Computed values

formula  case  theory  remark  defect-induced initial-state ΔE_B(Si 2p) for one atom at a distance of 1.8 Å from the defect center [eV]  defect-induced initial-state ΔE_B(Si 2p) for one atom at a distance of 2.0 Å from the defect center [eV]  defect-induced initial-state ΔE_B(Si 2p) for one atom at a distance of 2.1 Å from the defect center [eV]  defect-induced initial-state ΔE_B(Si 2p) for one atom at a distance of 2.5 Å from the defect center [eV]  defect-induced initial-state Si 2p binding-energy shift for one atom 3.5 Å from the defect center (lower-valued of 2 site types at that distance) [eV]  defect-induced chemical shift of the silicon 2p binding energy (initial state, one atom, higher-valued of 2 environments at 3.5 Å from the defect centre) [eV]
SiO2/Si(001) at 1.5% biaxial tensile strain  Si vacancy (charge -1; spin moment 1 μB; 7.6 Å into the Si from the interface; nearest its centre are Si at 1.8 Å, Si at 2.0 Å and Si at 2.1 Å) in a stack  PBEsol on HSE06 geometries  atoms' shifts narrowly missed their lab check; one small model of the interface  0.43  -0.01  -0.62  -0.30  -0.10  0.02